Computed values

At the G0W0 from r²SCAN (with r²SCAN's spin-orbit coupling added) level, BiMgSe2I (C2/m) shows a computed direct bandgap E$_g$,dir (G0W0 with SOC) of 2.13 eV and a computed E$_g$,dir − E$_g$ (G0W0+SOC) of 0.00 eV.
At the G0W0 from r²SCAN (with r²SCAN's spin-orbit coupling added) level, K$_2$Zn$_2$Se$_3$ (C2/c) shows a computed direct bandgap E$_g$,dir (G0W0 with SOC) of 3.11 eV and a computed E$_g$,dir − E$_g$ (G0W0+SOC) of 0.00 eV.
At the G0W0 from r²SCAN (with r²SCAN's spin-orbit coupling added) level, Bi3AlS6 (P21/m) shows a computed direct bandgap E$_g$,dir (G0W0 with SOC) of 1.55 eV and a computed E$_g$,dir − E$_g$ (G0W0+SOC) of 0.09 eV.
At the G0W0 from r²SCAN level, AlS (aluminum monosulfide) (R3m) shows a computed direct bandgap E$_g$,dir (G0W0 with SOC) of 3.95 eV and a computed E$_g$,dir − E$_g$ (G0W0+SOC) of 0.93 eV.
At the G0W0 from r²SCAN (with r²SCAN's spin-orbit coupling added) level, orthorhombic calcium hafnate shows a computed direct bandgap E$_g$,dir (G0W0 with SOC) of 6.81 eV and a computed E$_g$,dir − E$_g$ (G0W0+SOC) of 0.00 eV.
According to G0W0 from r²SCAN (with r²SCAN's spin-orbit coupling added), Sr$_2$Bi$_2$S$_5$ (Pnma) has a computed direct bandgap E$_g$,dir (G0W0 with SOC) of 1.63 eV and a computed E$_g$,dir − E$_g$ (G0W0+SOC) of 0.00 eV.
At the G0W0 from r²SCAN (with r²SCAN's spin-orbit coupling added) level, BiIrS (P213) shows a computed direct bandgap E$_g$,dir (G0W0 with SOC) of 1.38 eV and a computed E$_g$,dir − E$_g$ (G0W0+SOC) of 0.29 eV.
At the G0W0 from r²SCAN (with r²SCAN's spin-orbit coupling added) level, Ag2HgSiSe3S (Pmn21) shows a computed direct bandgap E$_g$,dir (G0W0 with SOC) of 1.33 eV and a computed E$_g$,dir − E$_g$ (G0W0+SOC) of 0.00 eV.
At the G0W0 from r²SCAN (with r²SCAN's spin-orbit coupling added) level, In3GaO6 (R-3) shows a computed direct bandgap E$_g$,dir (G0W0 with SOC) of 3.41 eV and a computed E$_g$,dir − E$_g$ (G0W0+SOC) of 0.11 eV.
At the G0W0 from r²SCAN (with r²SCAN's spin-orbit coupling added) level, ZrSnO4 (Cmmm) shows a computed direct bandgap E$_g$,dir (G0W0 with SOC) of 4.45 eV and a computed E$_g$,dir − E$_g$ (G0W0+SOC) of 0.00 eV.
At the G0W0 from r²SCAN (with r²SCAN's spin-orbit coupling added) level, TiGeO$_4$ (Cmmm) shows a computed direct bandgap E$_g$,dir (G0W0 with SOC) of 3.19 eV and a computed E$_g$,dir − E$_g$ (G0W0+SOC) of 0.00 eV.
At the G0W0 from r²SCAN (with r²SCAN's spin-orbit coupling added) level, BiInSe$_3$ (R3m) shows a computed direct bandgap E$_g$,dir (G0W0 with SOC) of 0.62 eV and a computed E$_g$,dir − E$_g$ (G0W0+SOC) of 0.07 eV.
According to G0W0 from r²SCAN (with r²SCAN's spin-orbit coupling added), Tl4SiS4 (Cc) has a computed direct bandgap E$_g$,dir (G0W0 with SOC) of 3.00 eV and a computed E$_g$,dir − E$_g$ (G0W0+SOC) of 0.31 eV.
According to G0W0 from r²SCAN (with r²SCAN's spin-orbit coupling added), CaSn2O3 (Pnma) has a computed direct bandgap E$_g$,dir (G0W0 with SOC) of 2.83 eV and a computed E$_g$,dir − E$_g$ (G0W0+SOC) of 0.11 eV.